Computed values

compound; space group; functional; remark; magnetization M [μ_B/atom]
stannite-type Cu2CdSnS4; -; r²SCAN+rVV10; -; 0.00
Y2CSe; #194; r²SCAN; -; 0.00
Bi3O2S3; #139; r²SCAN; -; 0.00
Dy2MgTiO6; #14; r²SCAN+rVV10; 4f moments left out; 0.00
Ca3Cu2O5; #71; r²SCAN+U; -; 0.00
CrRuP; #62; r²SCAN; -; 0.00
Ba4LaO5; #87; r²SCAN; -; 0.00
WAl4; #65; r²SCAN; the magnetic order is undecided; 0.15
PbInO2; #166; r²SCAN; -; 0.00
BiSbSeBr; #166; r²SCAN; -; 0.00
HgMoO4; #13; r²SCAN; -; 0.00
Cu2ZrIn; #225; GGA-PBEsol; -; 0.00
Hg4TeS3; #31; r²SCANh; -; 0.00
Sr2Ga2TaSbO10; #2; r²SCAN; -; 0.00
ZrNb5C4; #12; r²SCAN; -; 0.00
α-LiIO3; -; r²SCAN; -; 0.00
Pb2ZrTiO6; #99; r²SCANh; -; 0.00
GaAl2P3; P3m1; r²SCAN+rVV10; -; 0.00
HgIn4Te3; #215; HSEsol; -; 0.00
Ca3SnTe4; P4/mmm; r²SCAN+rVV10; -; 0.00
Ni6Ge2B; #189; r²SCAN; -; 0.00
MnFe2Ge3; #65; r²SCAN; -; 0.00
stishovite (SiO2); P42/mnm; r²SCAN; -; 0.00
In4Se3S2; #12; r²SCAN+rVV10; -; 0.00